Computed values

Within r²SCAN, rubidium palladium fluoride (Rb2PdF6) in P63mc, No. 186 (evaluated at temperature T = 300 K) is found to have a frequency below which heat is carried (50%) of 40 cm-1 and a frequency below which heat is carried (90%) of 71 cm-1.